Relaxed structures from a DFT study of a Ga dangling bond (backed by two As and one O) near the interface of Al2O3 on cation-terminated In0.5Ga0.5As(001)

They can include metastable forms and reference structures, such as a clean host or a free molecule. Learned potentials proposed many of the starting structures, and made any amorphous part.

A reaction's end (Al58As48Ga28H3In28O98S, net moment 1 μB), relaxed in r2SCAN:
264
Lattice="11.849 0 0 0 11.7451 0 0.4268 0.5867 31.418" pbc="T T T"
In 0.413 0.107 0.027
Ga 9.136 3.126 0.121
O 7.897 10.659 0.12
In 11.439 6.609 0.276
In 6.117 0.229 0.407
Ga 2.285 3.444 0.555
Ga 9.014 9.355 0.84
Ga 2.934 9.218 0.87
H 2.829 4.684 1.357
As 7.734 1.809 1.705
As 10.266 4.742 1.692
As 4.904 5.18 1.824
As 1.594 7.488 1.831
As 7.623 7.556 1.789
As 1.486 1.604 1.929
As 10.591 10.794 1.921
As 4.466 10.694 1.979
In 6.092 3.301 3.16
In 11.843 3.262 3.245
Ga 9.084 0.388 3.266
Ga 8.934 6.118 3.293
Ga 3.15 6.218 3.307
In 6.019 9.041 3.285
In 0.145 9.135 3.338
Ga 3.038 0.387 3.382
As 4.498 1.853 4.702
As 1.74 4.676 4.657
As 10.354 7.614 4.713
As 7.679 10.577 4.653
As 10.311 1.854 4.821
As 7.625 4.677 4.798
As 4.407 7.7 4.823
As 1.738 10.589 4.816
In 6.067 0.301 6.138
In 0.099 0.337 6.206
Ga 3.091 3.258 6.178
In 0.151 6.167 6.156
In 6.032 6.183 6.216
Ga 9.002 9.113 6.164
Ga 8.978 3.274 6.295
Ga 3.074 9.163 6.294
As 10.347 10.583 7.646
As 1.725 1.798 7.657
As 7.611 1.761 7.692
As 4.425 4.716 7.668
As 10.398 4.734 7.684
As 1.698 7.65 7.68
As 7.636 7.673 7.659
As 4.475 10.629 7.686
Ga 3.079 0.333 9.127
Ga 8.993 0.293 9.13
In 6.018 3.248 9.143
Ga 3.066 6.178 9.122
Ga 9.014 6.206 9.111
In 6.034 9.123 9.147
In 11.925 9.114 9.128
In 11.97 3.241 9.15
As 4.425 1.789 10.612
As 10.365 1.755 10.599
As 1.694 4.748 10.6
As 7.644 4.741 10.572
As 4.441 7.616 10.592
As 10.36 7.632 10.618
As 1.682 10.6 10.564
As 7.639 10.578 10.61
Ga 3.05 3.275 12.032
Ga 9.008 3.27 12.026
Ga 3.019 9.082 11.982
In 6.067 0.342 12.058
In 11.951 0.288 12.096
In 6.064 6.183 12.093
In 11.957 6.181 12.117
Ga 8.977 9.081 12.062
As 4.408 10.54 13.371
As 1.667 1.859 13.502
As 7.649 1.857 13.509
As 4.432 4.7 13.511
As 10.329 10.524 13.524
As 10.371 4.676 13.567
As 7.665 7.626 13.6
As 1.683 7.691 13.569
Ga 3.083 0.306 14.753
Ga 9.003 0.333 14.905
Ga 3.065 6.164 14.946
In 5.992 9.172 14.913
In 5.982 3.231 15.025
In 11.94 3.248 15.124
Ga 9.027 6.101 15.079
In 11.817 9.026 15.087
As 1.621 10.737 16.216
As 4.508 1.502 16.332
As 7.47 10.801 16.313
As 4.503 7.599 16.397
As 10.38 1.613 16.512
As 7.659 4.575 16.539
As 1.778 4.749 16.492
As 10.386 7.47 16.695
Ga 2.902 9.087 17.419
Ga 8.764 9.147 17.503
Ga 3.072 2.939 17.615
In 6.425 6.474 17.796
In 0.432 0.503 18.029
Ga 8.889 2.853 18.011
O 1.527 8.035 18.155
In 6.089 0.422 18.279
In 0.498 6.218 18.308
O 7.383 8.196 18.389
O 1.627 2.151 18.571
O 7.868 1.518 18.917
O 4.343 3.359 18.929
H 9.651 3.743 19.028
O 2.813 10.052 19.098
O 8.755 10.195 19.129
O 3.375 6.048 19.506
O 4.335 0.724 19.584
Al 1.358 9.014 19.595
O 5.731 10.274 19.672
O 0.744 4.649 19.758
Al 4.588 4.866 19.774
O 6.076 5.86 19.785
Al 7.228 9.328 19.76
O 11.502 9.353 19.835
O 11.68 11.778 19.961
Al 1.164 2.978 20.058
Al 10.206 10.665 20.129
Al 4.05 10.813 20.145
O 11.805 6.98 20.471
Al 4.389 2.271 20.555
Al 8.038 1.488 20.735
O 11.479 2.521 20.797
O 6.293 2.213 20.878
Al 3.115 6.84 20.992
O 2.276 8.344 20.953
O 9.599 0.509 21.114
O 2.615 2.95 21.074
Al 0.482 5.533 21.245
O 7.212 8.232 21.19
Al 11.019 8.36 21.337
O 4.776 4.041 21.357
Al 6.216 6.736 21.356
O 9.605 9.571 21.424
O 8.584 3.113 21.484
Al 11.437 0.871 21.638
O 3.213 10.634 21.806
Al 10.312 3.302 21.921
Al 6.724 3.701 21.889
O 7.362 11.925 21.887
O 2.146 5.683 21.99
O 4.569 6.954 21.983
O 4.323 1.221 22.145
O 10.982 4.921 22.223
O 6.949 5.448 22.34
O 1.267 0.933 22.372
Al 3.086 4.092 22.423
O 9.909 7.403 22.464
Al 8.506 8.564 22.492
O 0.35 9.065 22.522
Al 2.169 9.266 22.48
Al 6.006 1.099 22.573
Al 8.99 11.485 22.792
Al 2.897 12.134 22.794
O 10.872 11.453 23.045
O 11.025 2.309 23.215
O 6.537 2.704 23.336
Al 10.3 6.036 23.478
O 1.615 3.755 23.588
O 2.893 8.109 23.641
O 4.172 4.764 23.677
O 8.549 9.965 23.673
Al 1.067 2.063 23.781
Al 3.812 6.566 23.791
O 7.609 7.68 23.816
Al 11.812 10.226 23.825
O 8.831 1.168 23.927
Al 7.312 5.976 24.023
O 1.792 10.331 24.084
O 8.975 5.163 24.216
O 6.171 0.456 24.333
O 2.812 1.306 24.332
O 11.767 6.361 24.438
Al 7.326 1.777 24.586
Al 1.198 5.105 24.72
O 5.274 6.791 24.747
Al 10.321 1.649 24.857
Al 8.171 8.923 25.093
Al 2.407 8.982 25.111
O 12.098 1.438 25.21
Al 5.049 4.686 25.23
O 6.819 4.789 25.235
O 11.015 9.537 25.234
O 2.645 5.932 25.254
O 6.347 9.519 25.372
O 9.464 7.544 25.552
O 10.236 3.326 25.742
Al 8.546 4.125 25.689
Al 11.408 7.762 25.708
Al 6.061 11.206 25.795
Al 3.711 1.465 25.857
O 4.63 3.043 25.922
Al 5.391 8.142 25.901
O 7.822 2.508 26.061
O 1.248 8.303 26.221
O 3.728 8.738 26.236
O 9.75 12.22 26.238
O 1.042 4.283 26.29
O 4.553 11.764 26.478
O 8.582 9.677 26.695
Al 10.273 10.487 26.694
Al 0.734 1.023 26.818
O 4.543 5.353 26.916
Al 11.413 3.639 27.043
Al 2.627 5.086 27.017
O 2.388 1.471 27.079
Al 9.379 6.637 27.061
O 11.143 6.573 27.057
O 6.566 7.465 27.092
O 12.09 11.152 27.051
O 6.934 12.015 27.148
O 8.758 5.009 27.241
Al 8.446 1.23 27.325
Al 2.595 8.07 27.609
Al 4.881 3.641 27.708
O 11.555 2.051 27.857
O 1.911 6.423 27.99
Al 7.615 8.826 28.035
Al 5.608 6.309 28.138
O 3.12 3.781 28.194
O 10.804 9.433 28.205
O 4.907 2.029 28.343
Al 5.417 12.044 28.311
O 6.309 4.585 28.442
O 4.161 7.537 28.43
O 6.032 9.713 28.436
O 8.838 2.61 28.522
Al 12.096 6.178 28.458
O 8.852 7.442 28.478
O 11.696 4.468 28.631
Al 12.193 10.399 28.614
Al 3.078 1.929 28.693
Al 8.05 4.178 28.702
O 1.941 9.506 28.7
O 9.208 11.986 28.762
O 3.708 11.879 29.118
Al 10.486 1.404 29.181
Al 5.183 8.557 29.437
Al 9.983 8.466 29.466
O 8.404 9.474 29.54
O 6.195 7.11 29.747
O 11.411 7.16 29.689
O 11.709 11.761 29.698
Al 3.01 10.463 29.761
Al 8.056 11.144 29.796
O 6.512 12.031 29.805
O 1.74 2.112 29.896
Al 0.581 3.467 29.928
O 8.406 4.742 30.402
O 10.867 2.629 30.543
O 4.17 9.382 30.588
H 4.137 1.929 30.88
O 1.282 4.647 30.986
S 4.742 3.08 31.231
O 10.471 8.841 31.173
O 2.142 10.807 31.25
In 7.215 6.343 31.357

A reaction's end (Al58As48Ga28H3In28O98S, net moment 1 μB), relaxed in HSE06:
264
Lattice="11.849 0 0 0 11.7451 0 0.4268 0.5867 31.418" pbc="T T T"
In 0.455 0.113 0.018
Ga 9.145 3.099 0.09
O 7.937 10.622 0.083
In 11.374 6.626 0.303
In 6.171 0.037 0.434
Ga 2.378 3.674 0.727
H 4.783 2.694 0.834
Ga 2.925 9.183 0.858
Ga 8.982 9.302 0.871
As 4.288 5.01 1.613
As 7.643 1.83 1.679
As 10.224 4.729 1.694
As 7.49 7.576 1.803
As 1.575 1.674 1.882
As 1.487 7.539 1.856
As 10.555 10.837 1.893
As 4.441 10.652 2.018
In 5.933 3.401 3.07
Ga 9 0.408 3.242
In 11.813 3.263 3.233
Ga 2.952 6.165 3.327
Ga 8.86 6.165 3.254
In 0.062 9.189 3.349
Ga 3.037 0.395 3.411
In 5.99 9.031 3.364
As 4.471 1.891 4.711
As 1.6 4.676 4.746
As 7.515 4.709 4.72
As 10.29 7.637 4.709
As 7.621 10.611 4.687
As 10.271 1.847 4.785
As 4.307 7.652 4.789
As 1.688 10.608 4.813
In 6.017 0.33 6.157
In 11.894 0.346 6.206
Ga 3.027 3.259 6.195
Ga 8.889 3.276 6.223
In 5.952 6.189 6.206
In 11.886 6.196 6.198
Ga 8.944 9.128 6.168
Ga 3.018 9.141 6.274
As 7.567 7.673 7.648
As 10.308 10.587 7.649
As 1.663 1.796 7.667
As 7.566 1.781 7.69
As 4.378 4.714 7.676
As 10.29 4.728 7.668
As 1.635 7.654 7.686
As 4.419 10.623 7.666
Ga 3.029 0.322 9.123
Ga 8.955 0.303 9.124
In 5.977 3.258 9.147
In 11.899 3.255 9.127
Ga 3.016 6.183 9.122
Ga 8.937 6.204 9.113
In 5.983 9.132 9.136
In 11.882 9.125 9.136
As 4.39 1.78 10.601
As 10.331 1.759 10.599
As 1.638 4.743 10.587
As 7.589 4.74 10.591
As 4.405 7.619 10.588
As 10.317 7.629 10.605
As 1.641 10.597 10.576
As 7.595 10.579 10.598
In 6.032 0.342 12.05
Ga 3.008 3.268 12.017
Ga 8.973 3.268 12.028
Ga 2.989 9.08 11.986
In 11.918 0.296 12.095
In 6.021 6.193 12.098
In 11.919 6.186 12.105
Ga 8.941 9.082 12.052
As 4.388 10.539 13.372
As 7.616 1.845 13.507
As 1.64 1.852 13.504
As 4.4 4.691 13.499
As 10.304 10.522 13.516
As 10.351 4.676 13.56
As 7.636 7.624 13.597
As 1.652 7.681 13.566
Ga 3.065 0.302 14.762
Ga 8.983 0.329 14.905
Ga 3.044 6.154 14.944
In 5.975 9.175 14.907
In 5.957 3.231 15.009
In 11.925 3.256 15.111
Ga 9.009 6.096 15.074
In 11.8 9.032 15.073
As 1.602 10.727 16.224
As 4.515 1.493 16.33
As 7.464 10.779 16.32
As 4.5 7.589 16.381
As 10.373 1.622 16.497
As 7.633 4.569 16.527
As 1.768 4.731 16.495
As 10.393 7.457 16.68
Ga 2.9 9.072 17.413
Ga 8.768 9.119 17.502
Ga 3.083 2.926 17.625
In 6.412 6.467 17.794
In 0.418 0.517 18.012
Ga 8.873 2.848 18.005
O 1.54 8.012 18.162
In 6.108 0.404 18.271
In 0.502 6.206 18.305
O 7.386 8.173 18.387
O 1.64 2.133 18.575
O 7.875 1.498 18.917
O 4.358 3.337 18.938
H 9.629 3.754 19.018
O 2.846 10.021 19.096
O 8.783 10.154 19.128
O 3.412 6.024 19.517
O 4.375 0.699 19.581
Al 1.393 8.987 19.602
O 5.761 10.252 19.68
O 0.767 4.629 19.753
Al 4.614 4.837 19.787
O 6.098 5.834 19.779
Al 7.249 9.3 19.761
O 11.546 9.338 19.855
O 11.683 11.763 19.931
Al 1.194 2.962 20.062
Al 10.233 10.632 20.128
Al 4.082 10.788 20.14
O 11.833 6.956 20.464
Al 4.42 2.246 20.557
Al 8.067 1.464 20.735
O 11.51 2.496 20.795
O 6.324 2.193 20.882
Al 3.149 6.812 20.999
O 2.315 8.317 20.954
O 9.624 0.478 21.11
O 2.645 2.93 21.079
Al 0.515 5.512 21.237
O 7.243 8.2 21.187
Al 11.056 8.336 21.338
O 4.807 4.012 21.364
Al 6.247 6.703 21.35
O 9.636 9.533 21.416
O 8.62 3.084 21.481
Al 11.466 0.84 21.62
O 3.241 10.611 21.797
Al 10.347 3.277 21.918
Al 6.761 3.67 21.889
O 7.398 11.909 21.894
O 2.175 5.657 21.988
O 4.606 6.924 21.986
O 4.361 1.188 22.14
O 11.021 4.896 22.217
O 6.989 5.418 22.328
O 1.299 0.91 22.358
Al 3.119 4.074 22.424
O 9.948 7.376 22.462
Al 8.542 8.532 22.485
O 0.388 9.031 22.524
Al 2.204 9.242 22.476
Al 6.041 1.076 22.575
Al 9.03 11.459 22.785
Al 2.928 12.111 22.78
O 10.914 11.418 23.019
O 11.063 2.29 23.213
O 6.58 2.673 23.334
Al 10.351 6.014 23.476
O 1.657 3.731 23.595
O 2.927 8.081 23.633
O 4.205 4.748 23.678
O 8.585 9.934 23.659
Al 1.096 2.042 23.762
Al 3.851 6.547 23.791
O 7.646 7.65 23.814
Al 11.85 10.198 23.815
O 8.886 1.139 23.923
Al 7.375 5.941 24.005
O 1.829 10.301 24.072
O 9.025 5.131 24.198
O 2.851 1.276 24.319
O 6.219 12.178 24.338
O 11.814 6.331 24.438
Al 7.381 1.746 24.572
Al 1.247 5.081 24.726
O 5.296 6.769 24.765
Al 10.369 1.637 24.859
Al 8.211 8.899 25.083
Al 2.441 8.953 25.098
O 12.143 1.411 25.192
Al 5.093 4.697 25.226
O 6.865 4.766 25.214
O 11.064 9.513 25.229
O 2.692 5.907 25.263
O 6.386 9.502 25.379
O 9.518 7.516 25.531
O 10.301 3.316 25.748
Al 8.606 4.1 25.669
Al 11.452 7.735 25.7
Al 3.748 1.454 25.838
Al 6.115 11.192 25.808
O 4.673 3.028 25.925
Al 5.425 8.127 25.914
O 7.886 2.486 26.036
O 1.289 8.278 26.212
O 3.761 8.739 26.221
O 9.806 12.193 26.225
O 1.092 4.276 26.301
O 4.62 11.791 26.494
O 8.63 9.653 26.676
Al 10.324 10.462 26.687
Al 0.779 1.01 26.801
O 4.6 5.332 26.924
Al 2.667 5.083 27.026
Al 9.42 6.625 27.045
O 12.138 11.139 27.04
O 2.435 1.463 27.068
Al 11.473 3.636 27.068
O 11.183 6.55 27.058
O 6.613 7.435 27.081
O 8.795 4.999 27.206
O 6.991 12.01 27.154
Al 8.52 1.204 27.306
Al 2.636 8.068 27.599
Al 4.915 3.624 27.677
O 11.619 2.042 27.838
O 1.953 6.423 27.992
Al 7.648 8.8 28.018
Al 5.661 6.295 28.145
O 3.172 3.774 28.198
O 10.85 9.432 28.211
Al 5.461 12.042 28.316
O 4.951 2.05 28.427
O 4.2 7.527 28.4
O 6.063 9.672 28.416
O 8.938 2.585 28.459
O 6.35 4.529 28.464
Al 12.139 6.188 28.466
O 8.895 7.433 28.452
Al 0.39 10.4 28.606
Al 3.103 1.907 28.692
Al 8.131 4.139 28.652
O 11.803 4.464 28.668
O 1.983 9.503 28.687
O 9.281 11.985 28.759
O 3.745 11.865 29.088
Al 10.557 1.418 29.165
Al 5.218 8.527 29.433
Al 10.005 8.456 29.454
O 8.442 9.465 29.5
O 6.212 7.076 29.744
O 11.456 7.171 29.696
Al 3.054 10.456 29.748
O 11.778 11.77 29.683
Al 8.116 11.13 29.753
O 6.561 11.982 29.79
O 1.801 2.131 29.912
Al 0.683 3.504 30.001
O 8.524 4.643 30.304
H 5.741 3.498 30.383
O 10.951 2.632 30.553
O 4.193 9.358 30.581
S 4.881 2.716 31.067
O 1.424 4.701 31.057
O 10.426 8.799 31.188
O 2.183 10.817 31.23
In 7.132 6.184 31.41

A reaction's end (Al58As48Ga28H3In28O98S, net moment 1 μB), relaxed in HSE06:
264
Lattice="11.849 0 0 0 11.7451 0 0.4268 0.5867 31.418" pbc="T T T"
In 6.601 5.694 0.008
In 0.53 0.12 0.053
Ga 9.126 3.108 0.052
O 7.844 10.608 0.142
In 11.39 6.649 0.293
In 6.042 0.182 0.38
Ga 2.607 3.443 0.594
Ga 8.953 9.309 0.839
Ga 2.946 9.181 0.858
As 7.714 1.794 1.599
As 4.39 4.905 1.569
As 10.252 4.715 1.651
As 1.531 7.505 1.832
As 7.538 7.481 1.788
As 1.597 1.657 1.947
As 10.575 10.784 1.871
As 4.451 10.65 2.015
H 4.917 1.666 2.637
In 5.917 3.246 2.955
Ga 9.04 0.38 3.199
In 11.825 3.247 3.203
Ga 8.871 6.043 3.261
Ga 3.064 6.16 3.26
In 5.982 8.984 3.3
In 0.062 9.117 3.332
Ga 3.012 0.324 3.448
As 7.641 10.555 4.618
As 7.467 4.581 4.68
As 1.657 4.665 4.669
As 10.277 7.569 4.686
As 4.405 1.815 4.835
As 10.279 1.826 4.762
As 4.338 7.628 4.782
As 1.657 10.534 4.83
Ga 8.943 9.082 6.141
In 6.052 0.238 6.152
In 11.877 0.31 6.193
Ga 8.884 3.223 6.208
Ga 2.97 3.266 6.245
In 5.965 6.121 6.173
In 11.917 6.149 6.152
Ga 3.012 9.094 6.276
As 10.299 4.691 7.63
As 7.563 7.626 7.619
As 10.293 10.547 7.634
As 7.569 1.73 7.681
As 1.627 1.76 7.679
As 4.376 4.698 7.682
As 1.631 7.607 7.679
As 4.417 10.575 7.663
Ga 3.029 0.294 9.114
Ga 8.95 0.261 9.124
In 5.974 3.217 9.132
In 11.871 3.226 9.136
Ga 3.014 6.156 9.132
Ga 8.95 6.172 9.085
In 5.983 9.079 9.127
In 11.878 9.092 9.119
As 10.315 1.723 10.604
As 4.387 1.752 10.594
As 1.629 4.711 10.583
As 7.592 4.711 10.564
As 4.401 7.591 10.595
As 10.316 7.598 10.592
As 7.586 10.54 10.59
As 1.636 10.568 10.561
In 6.031 0.314 12.043
Ga 3.005 3.243 12.012
Ga 8.963 3.246 12.025
Ga 2.985 9.061 11.985
Ga 8.941 9.052 12.045
In 11.92 0.27 12.091
In 6.028 6.159 12.089
In 11.917 6.163 12.102
As 4.383 10.522 13.371
As 1.637 1.832 13.5
As 7.607 1.825 13.503
As 4.399 4.669 13.494
As 10.302 10.499 13.508
As 10.345 4.656 13.554
As 7.634 7.6 13.59
As 1.648 7.663 13.562
Ga 3.065 0.289 14.764
Ga 8.982 0.31 14.898
Ga 3.044 6.138 14.939
In 5.978 9.16 14.901
In 5.954 3.213 15.013
In 11.923 3.242 15.108
Ga 9.009 6.081 15.073
In 11.799 9.017 15.073
As 1.599 10.717 16.222
As 4.507 1.482 16.338
As 7.458 10.772 16.315
As 4.501 7.578 16.376
As 10.37 1.607 16.491
As 7.63 4.56 16.526
As 1.763 4.724 16.493
As 10.389 7.448 16.68
Ga 2.907 9.068 17.41
Ga 8.768 9.118 17.499
Ga 3.079 2.924 17.631
In 6.417 6.466 17.794
In 0.422 0.516 18.011
Ga 8.875 2.84 18.002
O 1.542 8.014 18.159
In 6.107 0.403 18.282
In 0.506 6.207 18.31
O 7.385 8.176 18.386
O 1.632 2.136 18.581
O 7.873 1.499 18.919
O 4.355 3.342 18.936
H 9.642 3.739 19.012
O 2.854 10.027 19.089
O 8.784 10.162 19.119
O 3.403 6.027 19.509
O 4.373 0.709 19.59
Al 1.395 8.999 19.594
O 5.765 10.267 19.678
O 0.753 4.629 19.756
Al 4.608 4.844 19.785
O 6.093 5.842 19.777
Al 7.253 9.307 19.759
O 11.55 9.347 19.848
O 11.689 11.77 19.931
Al 1.188 2.966 20.071
Al 10.233 10.64 20.126
Al 4.08 10.799 20.145
O 11.826 6.96 20.456
Al 4.42 2.256 20.568
Al 8.069 1.475 20.739
O 11.511 2.501 20.823
O 6.325 2.204 20.884
O 2.311 8.329 20.949
Al 3.14 6.821 20.99
O 9.627 0.485 21.107
O 2.643 2.942 21.08
Al 0.502 5.518 21.239
O 7.24 8.209 21.186
Al 6.242 6.714 21.348
Al 11.057 8.341 21.334
O 4.806 4.021 21.36
O 9.636 9.528 21.399
O 8.624 3.094 21.485
Al 11.476 0.84 21.62
O 3.237 10.63 21.798
Al 10.347 3.281 21.947
Al 6.762 3.684 21.89
O 7.405 11.93 21.902
O 2.164 5.669 21.979
O 4.598 6.943 21.971
O 4.36 1.204 22.156
O 11.013 4.908 22.228
O 6.988 5.434 22.329
O 1.299 0.929 22.378
Al 3.108 4.089 22.425
O 9.953 7.385 22.467
Al 8.546 8.541 22.48
O 0.387 9.04 22.521
Al 2.202 9.258 22.469
Al 6.045 1.095 22.583
Al 9.036 11.485 22.794
Al 2.927 12.124 22.808
O 10.921 11.426 23.004
O 11.06 2.323 23.259
O 6.59 2.692 23.335
Al 10.343 6.025 23.489
O 1.655 3.746 23.602
O 2.925 8.104 23.627
O 8.599 9.948 23.65
O 4.199 4.78 23.656
Al 1.092 2.057 23.789
Al 3.842 6.57 23.781
O 7.656 7.665 23.814
Al 11.852 10.211 23.809
O 8.906 1.147 23.947
Al 7.367 5.959 24.01
O 1.828 10.319 24.066
O 9.018 5.152 24.226
O 6.24 12.196 24.329
O 2.844 1.285 24.35
O 11.806 6.346 24.451
Al 7.396 1.765 24.573
Al 1.241 5.096 24.734
O 5.299 6.796 24.739
Al 10.362 1.683 24.915
Al 8.224 8.921 25.077
Al 2.442 8.972 25.094
O 12.14 1.455 25.235
Al 5.074 4.722 25.207
O 6.848 4.797 25.226
O 11.067 9.545 25.232
O 2.683 5.93 25.251
O 6.404 9.517 25.365
O 9.52 7.546 25.542
Al 8.583 4.138 25.715
Al 11.447 7.757 25.707
O 10.288 3.363 25.809
Al 6.136 11.208 25.791
Al 3.757 1.47 25.879
O 4.635 3.077 25.884
Al 5.433 8.148 25.888
O 7.883 2.515 26.032
O 1.287 8.303 26.213
O 3.765 8.742 26.213
O 9.8 0.5 26.286
O 1.094 4.294 26.316
O 4.623 11.763 26.457
O 8.639 9.686 26.667
Al 10.329 10.505 26.684
Al 0.808 1.044 26.833
O 4.576 5.368 26.898
Al 2.671 5.092 27.028
O 2.457 1.484 27.12
Al 11.484 3.656 27.103
O 11.172 6.568 27.068
Al 9.408 6.661 27.059
O 6.594 7.475 27.09
O 12.148 11.173 27.053
O 7.015 12.012 27.143
O 8.735 5.062 27.249
Al 8.496 1.285 27.369
Al 4.905 3.645 27.648
Al 2.642 8.082 27.59
O 11.608 2.056 27.869
O 1.958 6.442 27.983
Al 7.652 8.864 28.009
Al 5.617 6.332 28.129
O 4.983 2.021 28.235
O 3.188 3.799 28.223
O 10.858 9.458 28.201
Al 5.479 12.036 28.277
O 4.195 7.553 28.414
O 6.061 9.719 28.412
O 8.743 2.684 28.513
O 6.269 4.606 28.488
Al 12.148 6.21 28.461
O 8.885 7.483 28.462
Al 0.417 10.396 28.596
Al 8.019 4.237 28.709
O 11.825 4.49 28.699
O 2.005 9.514 28.685
Al 3.184 1.927 28.763
O 9.287 12.087 28.846
O 3.787 11.867 29.092
Al 10.676 1.352 29.235
Al 10.006 8.497 29.444
Al 5.222 8.568 29.418
O 8.458 9.539 29.484
O 6.208 7.116 29.748
O 11.471 7.2 29.689
Al 3.077 10.47 29.747
O 11.817 11.729 29.726
Al 8.111 11.193 29.803
O 6.556 12.033 29.775
O 1.762 2.087 29.893
Al 0.723 3.513 30.018
H 5.43 3.516 30.382
O 8.338 4.766 30.429
O 10.95 2.663 30.541
O 4.212 9.37 30.586
S 4.608 2.646 30.988
O 1.55 4.614 31.097
O 10.415 8.803 31.18
O 2.207 10.809 31.234
